First-principles data

formula  symmetry  method  result
Cd4MgS5  I-4m2, No. 119  PBEsol  bulk elastic modulus 60 GPa
TiTeSe  Cm  rVV10  density of electronic states g(E) within roughly 0.4 eV on either side of the Fermi level 0.500 states/eV per atom; maximum zone-centre phonon frequency ω_max of the modelled cell 266.5 cm⁻¹; excess enthalpy over a mechanical mixture of P-3m1 TiTe2 and P-3m1 TiSe2 7.955 meV/atom
ZnLiAsO4  I-4, No. 82  SevenNet-l3i5+D3(BJ) (machine-learned potential)  bulk elastic modulus 57 GPa
MoWC2  Pmm2, No. 25  r2SCAN+SOC  density of electronic states g(E) within roughly 0.2 eV on either side of the Fermi level 0.172 states/eV per atom; Fermi-surface average of vF 4.860 10⁵ m/s